otherwise clean Ge(001)-2×1, reaction CH3* + H* → CH4(g) (recombinative desorption) at neighbouring atoms of two dimers in one row (Ge-CH3 and Sn-H), 2.56 nm² cell by transition-state theory on r2SCAN+rVV10 (remark: this method missed its lab check on barriers) -> common logarithm of the reaction rate constant over the barrier (s⁻¹) at T = 300 °C -7.6, common logarithm of the reaction rate constant over the barrier (s⁻¹) at T = 400 °C -4.5, common logarithm of the reaction rate constant over the barrier (s⁻¹) at T = 500 °C -2.2
AlN(10-10) surface with one NH2 on every surface Al atom and one H on every surface N atom, etch step *Al + *NH2 + HCl(g) + H2O(g) → *Al-Cl + H2O(g) + NH3(g) (HCl turning NH2 into NH3, with H2O as the proton's relay), 0.93 nm² surface cell by transition-state theory on r2SCAN+rVV10 (remark: not checked against measurements; a higher saddle may lie on the way; the products lie above the transition state; the saddle covers only a later part of the step) -> log₁₀[k(25 °C)/s⁻¹] for crossing the barrier from the path's starting point -9.8, log₁₀[k(250 °C)/s⁻¹] for crossing the barrier from the path's starting point 0.0, log₁₀[k(600 °C)/s⁻¹] for crossing the barrier from the path's starting point 5.3
α-cristobalite SiO2(101) with 4.9 single silanols per nm², reaction O-WF5* + MeNH2 → O-WF4(NHMe)* + HF (co-reactant's ligand exchange; following O-H* + WF6 → O-WF5* + HF; the grafted W is bonded to one O of the surface), 1.63 nm² cell by transition-state theory on HSE06-D3(BJ)//r2SCAN+rVV10 (remark: r2SCAN+rVV10 missed its lab check on barriers; a higher saddle may lie on the way) -> log10(k/s⁻¹) from the adsorbed state at 300 °C 6.8, log10(k/s⁻¹) from the adsorbed state at 400 °C 7.9
otherwise clean Si(001)-(2×1) surface, reaction Al(CH3)2* → AlCH3* + CH3* (decomposition of an adsorbed fragment; the group's CH3 moves to a surface Si atom that is three or more bonds from its site, and its Al atom bonds to a surface Si atom that is two bonds from its site) at the two atoms of one dimer (Si-Al(CH3)2 and Si-CH3), 2.36 nm² surface cell by transition-state theory on rev-vdW-DF2//r2SCAN+rVV10 (remark: r2SCAN+rVV10 missed its lab check on barriers; a state with two lone dangling bonds may have a lower, spin-polarized form; the reference surface relaxed to a lower form) -> common logarithm of the reaction rate constant over the barrier (s⁻¹) at T = 400 °C 10.3, common logarithm of the reaction rate constant over the barrier (s⁻¹) at T = 600 °C 10.7, common logarithm of the reaction rate constant over the barrier (s⁻¹) at T = 800 °C 11.0, common logarithm of the reaction rate constant over the barrier (s⁻¹) at T = 1000 °C 11.1
clean Si(001)-2×1 at an in-plane strain of +3.0%, reaction In (adatom) + Si (top layer) → In (top layer) + Si (adatom) (an adatom's exchange into the top layer), 2.51 nm² surface cell by transition-state theory on rev-vdW-DF2//r2SCAN+rVV10 (remark: not checked against measurements; a bare dimer is flat rather than buckled in some state; a structure isn't fully relaxed; its electronic state is in doubt; on this stretched face a flat dimer may be lower) -> common logarithm of the reaction rate constant over the barrier (s⁻¹) at T = 400 °C -0.3, common logarithm of the reaction rate constant over the barrier (s⁻¹) at T = 600 °C 2.7, common logarithm of the reaction rate constant over the barrier (s⁻¹) at T = 800 °C 4.5, common logarithm of the reaction rate constant over the barrier (s⁻¹) at T = 1000 °C 5.8
hydroxylated α-Al2O3(0001), with 15.3 bridging OH per nm², reaction O-H* + (O)2Al(OiPr)* → (O)3Al* + iPrOH (later ligand exchange; following O-H* + AlMe2(OiPr) → O-AlMe(OiPr)* + CH4 and then O-H* + O-AlMe(OiPr)* → (O)2Al(OiPr)* + CH4; the grafted Al is bonded to two O and one OH of the surface), 1.37 nm² cell by transition-state theory on rev-vdW-DF2//r2SCAN+rVV10 (remark: r2SCAN+rVV10 missed its lab check on barriers; the products lie above the transition state) -> common logarithm of the reaction rate constant over the barrier (s⁻¹) at T = 100 °C 5.1, common logarithm of the reaction rate constant over the barrier (s⁻¹) at T = 200 °C 6.7, common logarithm of the reaction rate constant over the barrier (s⁻¹) at T = 300 °C 7.8, common logarithm of the reaction rate constant over the barrier (s⁻¹) at T = 400 °C 8.6
(0001)-oriented beta-Si3N4 with surface concentrations of 6.0 NH2/nm2 and 6.0 NH/nm2, reaction Al-N-H* + BCl3 → Al-N-BCl2* + HCl (next cycle's ligand exchange; following N-H* + AlMe3 → N-AlMe2* + CH4 and then N-AlMe2* + NH3 → N-AlMe(NH2)* + CH4 and then N-AlMe(NH2)* + NH3 → N-Al(NH2)2* + CH4; the grafted Al is bonded to one N and two NH2 of the surface), 1.50 nm² supercell by transition-state theory on rev-vdW-DF2//r2SCAN+rVV10 (remark: r2SCAN+rVV10 missed its lab check on barriers; the products lie above the transition state) -> log10(k/s⁻¹) from the adsorbed state at 100 °C 3.2, log10(k/s⁻¹) from the adsorbed state at 200 °C 5.3, log10(k/s⁻¹) from the adsorbed state at 300 °C 6.6, log10(k/s⁻¹) from the adsorbed state at 400 °C 7.5
otherwise clean Ge(001)-2×1, reaction SnH2* → SnH* + H* (decomposition of an adsorbed fragment; the group's H moves to a surface Ge atom that is bonded to its site) bridging neighbouring atoms of two dimers in one row (Ge and Ge), 2.56 nm² cell by transition-state theory on r2SCAN+rVV10 (remark: this method missed its lab check on barriers; a state with two lone dangling bonds may have a lower, spin-polarized form; the surface rearranged as it relaxed) -> common logarithm of the reaction rate constant over the barrier (s⁻¹) at T = 300 °C 7.7, common logarithm of the reaction rate constant over the barrier (s⁻¹) at T = 400 °C 8.4, common logarithm of the reaction rate constant over the barrier (s⁻¹) at T = 500 °C 9.0
otherwise adsorbate-free GaAs(110) surface, reaction CH3* + H* → CH4(g) (recombinative desorption) at two bonded surface atoms (In-CH3 and As-H), 1.35 nm² surface cell by transition-state theory on RPBE//r2SCAN+rVV10 (remark: r2SCAN+rVV10 missed its lab check on barriers; a higher saddle may lie on the way) -> common logarithm of the reaction rate constant over the barrier (s⁻¹) at T = 400 °C 1.9, common logarithm of the reaction rate constant over the barrier (s⁻¹) at T = 550 °C 3.9, common logarithm of the reaction rate constant over the barrier (s⁻¹) at T = 700 °C 5.3
otherwise clean Si(001)-2×1 with one Ge atom occupying the closest equivalent top site that is not bonded to the site, reaction SiH2Cl* → SiHCl* + H* (decomposition of an adsorbed fragment; the group's H moves to a surface Si atom that is three or more bonds from its site, and its Si atom bonds to a surface Ge atom that is two bonds from its site) at the two atoms of one dimer (Si-SiH2Cl and Si-Cl), 2.36 nm² surface cell by transition-state theory on rev-vdW-DF2//r2SCAN+rVV10 (remark: r2SCAN+rVV10 missed its lab check on barriers; a bare dimer is flat rather than buckled in some state; a spin crossing wasn't calculated; a structure isn't fully relaxed; the reference surface relaxed to a lower form) -> common logarithm of the reaction rate constant over the barrier (s⁻¹) at T = 400 °C 5.1, common logarithm of the reaction rate constant over the barrier (s⁻¹) at T = 600 °C 6.9, common logarithm of the reaction rate constant over the barrier (s⁻¹) at T = 800 °C 8.0, common logarithm of the reaction rate constant over the barrier (s⁻¹) at T = 1000 °C 8.8
exposed (100) plane of delta-phase ZnCl2, ligand transfer Cl* + Hacac → acac* + HCl, which hands acac to a top Zn atom (originally bonded to 4 Cl), 1.82 nm² surface cell by transition-state theory on ωB97M-V//r2SCAN+rVV10 (remark: r2SCAN+rVV10 missed its lab check on barriers; a lower path may exist) -> log10(k/s⁻¹) from the adsorbed state at 150 °C -3.9, log10(k/s⁻¹) from the adsorbed state at 250 °C -0.7, log10(k/s⁻¹) from the adsorbed state at 350 °C 1.6
clean cobalt (0001) surface, reaction F* + BF2* → BF3 (ligand's removal by a reducing agent's fragment; following BF3 → BF2* + F*; the grafted B is bonded to two Co of the surface), 0.84 nm² surface cell by transition-state theory on r2SCAN+rVV10 (remark: not checked against measurements) -> common logarithm of the reaction rate constant over the barrier (s⁻¹) at T = 100 °C 6.6, common logarithm of the reaction rate constant over the barrier (s⁻¹) at T = 200 °C 7.9, common logarithm of the reaction rate constant over the barrier (s⁻¹) at T = 300 °C 8.8, common logarithm of the reaction rate constant over the barrier (s⁻¹) at T = 400 °C 9.4